Formula & Symmetry & Case & Theory & Result \\
\hline
ZnY$_2$ScC & P4/mmm & - & PBEsol & N(E) within ~0.2 eV of E$_F$ 0.812 states/eV per atom; G$_{VRH}$ 59.28 GPa; VRH Young's modulus 144.0 GPa; elastic constant C$_{11}$ 178.1 GPa; elastic constant C$_{12}$ 27.44 GPa; elastic constant C$_{13}$ 38.54 GPa \\
ZrNi$_2$Si$_2$ & I4/mmm & under uniaxial strain of +0.75% in the [001] direction & HSE06 & N(E) within ~0.2 eV of E$_F$ 0.368 states/eV per atom; strain energy 0.411 meV/atom; axial stress under uniaxial loading (tensile positive) 1.210 GPa \\